B4N3P (Cm, monoclinic) | GGA-PBEsol (remark: doubtful) | mean electronic relative permittivity 6.922 | long-wavelength refractive index (mean over directions) 2.631